First-principles data

Within PBE0-D3(BJ)/SMD//B3LYP-D4, the oxidative attack of peracetic acid on the Si–Ge bond of SiH(GeH₃)F–GeH₃ (a cluster mimicking SiGe) in aqueous medium (1 M etchant, +3 explicit H2O, multi-step oxidation) (remark: this method missed its lab check; in ωB97M-V/SMD it lies below a neighboring minimum, so is no barrier from that side) is found to have an activation free energy ΔG‡ from the isolated reactants to TS1 at 25 °C (H transfer with formation of the Si-O bond) of 37.2 kJ/mol.